Computed values

PBEsol+D3 gives neutral aluminum on the phosphorus site (next to 4 Al) in Al5 As4 Ga1 P2 in P3m1 (relative to the pure elements, supercell of 48 atoms) (remark: doubtful: it includes the strain energy of another functional's geometry) a formation energy of 3.80 eV.

vdW-DF2 predicts that a neutral silicon vacancy defect (6-fold site) in Au2 Si3 Y2 in P21/m (relative to the pure elements, supercell of 28 atoms) (remark: doubtful: it includes the strain energy of another functional's geometry) has a formation energy of -0.71 eV.

HSE06+D3(BJ) gives a neutral I vacancy (site 3 of 4) in TeI4 in P-1 (30-atom cell, I-rich) (remark: doubtful: it includes the strain energy of another functional's geometry) a formation energy of 1.79 eV.

HSE06 predicts that a neutral Pd vacancy in Zr4PdAu in P4/mmm (24-atom cell, from the pure elements) (remark: doubtful: it includes the strain energy of another functional's geometry) has a formation energy of 2.55 eV.

PET-OMat-S (machine-learned potential) predicts that a neutral Ru vacancy (site 1 of 2) in Ca2Ru2O7 in Imma (44-atom cell, from the pure elements) has a formation energy of 6.77 eV.

PBEsol predicts that a neutral iridium vacancy defect in Ir1 Sn4 in C2/m (30-atom simulation cell, Ir-rich chemical potentials) has a formation energy of 1.69 eV.

MACE-MPA-0 (machine-learned potential) gives neutral phosphorus on the niobium site in Nb2 P1 Zr1 in Cmcm (relative to the pure elements, supercell of 24 atoms) a formation energy of 0.24 eV.

PET-OMAD-S (machine-learned potential) predicts that a neutral sulfur vacancy defect (site 2 of 5) in Mg1 S5 Se1 Zn5 in Pm (relative to the pure elements, supercell of 24 atoms) has a formation energy of 3.74 eV.